Calculated properties

We ran HSE06 on r2SCAN geometries on a Ga atom (bonded to 5 O; 2.82 Å from the defect) at interstitial H (charge +1; as a hydroxyl; nearest metals Ga at 2.4 Å, Ga at 2.6 Å, In at 2.7 Å, Ga at 2.8 Å and Ga at 3.0 Å) in non-crystalline In–Ga–Zn oxide with [In]:[Ga]:[Zn] = 2:3:1 (remark: such values missed their lab check; a learned potential made the glass) and found that its C_Q(⁷¹Ga) is 11.0 MHz. When a Ga atom (neighbours O at 1.80, 1.91, 1.98, 2.03 and 2.09 Å; nearest metal Ga at 2.99 Å; 2.48 Å from the defect) at interstitial H (charge +1; as a hydroxyl; nearest metals Zn at 2.5 Å, Ga at 2.5 Å, Zn at 2.5 Å, Zn at 2.6 Å and Ga at 2.8 Å) in amorphous Ga-Zn oxide (Ga:Zn = 1:1) is calculated with HSE06 on r2SCAN geometries (remark: such values missed their lab check; a learned potential made the glass; includes a lasting rearrangement of the glass), the C_Q(⁷¹Ga) is -13.3 MHz and the electric-field-gradient (EFG) asymmetry η is 0.82. We ran LAK on r2SCAN geometries on a Ga atom (with a share of the trapped electrons; neighbours O at 1.89, 1.90 and 1.91 Å; nearest metal Ga at 2.43 Å; 1.56 Å from the defect) at an O vacancy (charge 0; the missing O was bonded to 3 Ga; nearest metals Ga at 1.4 Å, Ga at 1.6 Å, Ga at 2.3 Å, Ga at 3.1 Å and Ga at 3.6 Å) in amorphous form of Ga2O3 (remark: such values missed their lab check; a learned potential made the glass) and found that its C_Q(⁷¹Ga) is 28.9 MHz and its electric-field-gradient (EFG) asymmetry η is 0.67. We ran r2SCAN meta-GGA on a Ga atom (bonded to 5 O; 2.52 Å from the defect) at interstitial H (charge +1; as a hydroxyl; nearest metals Ga at 2.4 Å, Ga at 2.5 Å, Ga at 2.9 Å, In at 3.0 Å and Ga at 3.1 Å) in amorphous In-Ga oxide (In:Ga = 1:5) (remark: such values missed their lab check; a learned potential made the glass; includes a lasting rearrangement of the glass) and found that its C_Q(⁷¹Ga) is 22.2 MHz and its electric-field-gradient (EFG) asymmetry η is 0.30. We ran r2SCAN meta-GGA on a Ga atom (bonded to 4 O; 2.55 Å from the defect) at an O vacancy holding one H (charge +1; as H on metal; the missing O was bonded to 3 Ga; nearest metals Ga at 1.7 Å, Ga at 2.7 Å, Ga at 2.8 Å, Ga at 3.1 Å and Ga at 3.4 Å) in non-crystalline Ga-Zn oxide of metal composition Ga:Zn = 5:1 (remark: such values missed their lab check; a learned potential made the glass; the sign means little, as η is near 1) and found that its C_Q(⁷¹Ga) is -19.7 MHz and its electric-field-gradient (EFG) asymmetry η is 0.96. We ran r2SCAN meta-GGA on a Ga atom (bonded to 4 O at 1.82 to 1.91 Å) (the lower in coupling of 2 such) in non-crystalline In-Ga oxide of metal composition In:Ga = 1:2 (pristine, quenched model 3) (remark: such values missed their lab check; a learned potential made the glass) and found that its C_Q(⁷¹Ga) is -14.4 MHz and its electric-field-gradient (EFG) asymmetry η is 0.88. We ran r2SCAN meta-GGA on a Ga atom (bonded to 4 O at 1.83 to 1.87 Å) (the 2nd highest in coupling of 3 such) in non-crystalline Ga-Zn oxide of metal composition Ga:Zn = 2:1 (pristine, quenched model 4) (remark: such values missed their lab check; a learned potential made the glass) and found that its C_Q(⁷¹Ga) is 11.2 MHz and its electric-field-gradient (EFG) asymmetry η is 0.50. We ran r2SCAN meta-GGA on a Ga atom (bonded to 4 O; 3.67 Å from the defect) at an O vacancy holding one H (charge -1; as H on metal; the missing O was bonded to 3 Ga; nearest metals Ga at 1.5 Å, Ga at 1.9 Å, Ga at 2.0 Å, Zn at 2.5 Å and Zn at 3.4 Å) in non-crystalline Ga-Zn oxide of metal composition Ga:Zn = 1:2 (remark: such values missed their lab check; a learned potential made the glass; it may ionize in a larger cell; metals trap two of the electrons, and in HSE06 such forms are almost never as stable as charge +1; the sign means little, as η is near 1) and found that its C_Q(⁷¹Ga) is -8.2 MHz and its electric-field-gradient (EFG) asymmetry η is 0.90. We ran HSE06 on r2SCAN geometries on a Ga atom (bonded to 4 O; 2.67 Å from the defect) at interstitial H (charge -1; as a hydroxyl; nearest metals Zn at 2.6 Å, Zn at 2.6 Å, Zn at 2.6 Å, Ga at 2.7 Å and Zn at 2.7 Å) in non-crystalline In–Ga–Zn oxide with [In]:[Ga]:[Zn] = 1:3:6 (remark: such values missed their lab check; a learned potential made the glass; metals trap two of the electrons, and in HSE06 such forms are almost never as stable as charge +1; includes a lasting rearrangement of the glass) and found that its C_Q(⁷¹Ga) is -18.2 MHz. When a Ga atom (bonded to 4 O; 3.60 Å from the defect) at an O vacancy holding one H (charge -1; as H on metal; the missing O was bonded to 2 Ga and 1 Zn; nearest metals Ga at 1.3 Å, Ga at 1.7 Å, Zn at 2.1 Å, Ga at 3.0 Å and Ga at 3.5 Å) in non-crystalline In–Ga–Zn oxide with [In]:[Ga]:[Zn] = 1:4:1 is calculated with LAK on r2SCAN geometries (remark: such values missed their lab check; a learned potential made the glass; metals trap two of the electrons, and in HSE06 such forms are almost never as stable as charge +1), the C_Q(⁷¹Ga) is 19.9 MHz. When a Ga atom (with a share of the trapped electrons; neighbours O at 1.92, 1.92 and 1.99 Å; nearest metal In at 2.72 Å; 2.61 Å from the defect) at interstitial H (charge -1; as a hydroxyl; nearest metals Ga at 2.3 Å, Ga at 2.4 Å, In at 2.5 Å, Ga at 2.6 Å and In at 2.9 Å) in non-crystalline In–Ga–Zn oxide with [In]:[Ga]:[Zn] = 1:2:1 is calculated with HSE06 on r2SCAN geometries (remark: such values missed their lab check; a learned potential made the glass; metals trap two of the electrons, and in HSE06 such forms are almost never as stable as charge +1; includes a lasting rearrangement of the glass), the C_Q(⁷¹Ga) is 24.6 MHz and the electric-field-gradient (EFG) asymmetry η is 0.64. When a Ga atom (bonded to 4 O; 3.29 Å from the defect) at interstitial H (charge -1; as a hydroxyl; nearest metals Ga at 2.4 Å, Ga at 2.5 Å, In at 2.6 Å, In at 2.9 Å and Ga at 3.3 Å) in non-crystalline In–Ga–Zn oxide with [In]:[Ga]:[Zn] = 3:2:1 is calculated with LAK on r2SCAN geometries (remark: such values missed their lab check; a learned potential made the glass; metals trap two of the electrons, and in HSE06 such forms are almost never as stable as charge +1), the C_Q(⁷¹Ga) is -9.3 MHz.